Task: estimate the r²SCAN result for Pd2CuAu (R-3m).
Answer: reflectivity (450 nm) 58 %, reflectivity (550 nm) 64 %, reflectivity (633 nm) 66 % and reflectivity (650 nm) 67 %